Simulation summary

We ran GGA-PBEsol on Cd3Zn3SeTe5 (#10) (external pressure of 6 GPa) and found that its mean density of states in a window of roughly ±0.4 eV centred on E_F is 0.358 states/eV per atom.

When Cu2Ag7 intermetallic (#162) (external pressure of 3 GPa) is calculated with EAM (force field), the average volume per atom is 15.6 Å^3/atom.

When HfPdAg intermetallic (#107) is calculated with GGA-PBEsol, the average volume per atom is 17.1 Å^3/atom.

When Ag2AuIn4 intermetallic (#12) is calculated with SevenNet-l3i5 (machine-learned potential) (remark: doubtful: it relaxed to a cell whose proportions differ from the given one's by over 8%), the lowest Γ-point phonon frequency excluding acoustic modes (imaginary reported as negative) is 40.26 cm-1.